Crystal	Theory	Remark	Reaction threshold energy from thermochemistry at 0 K [eV]
gas-phase dissociative electron attachment e⁻ + BCl3(SMe2) → BCl3⁻ + Me2S	PBE0-D3(BJ)//ωB97X-D3(BJ)	not checked against measurements	0.16
gas-phase reaction e + AlFBr2 → AlBr2 + F⁺ + 2e	PBE0-D3(BJ)//ωB97X-D3(BJ)	not checked against measurements	23.68